DFT results

Formula, Space group, System, Functional, Mean surface energy [J/m²], Mean tensile surface stress averaged over directions [N/m]
(110)-oriented YIrO₅ surface, C2/c, "a half layer of O termination above O and O and, on the other side, a half layer of O termination above O, O and Y", DFT-r2SCAN, 0.87, -0.4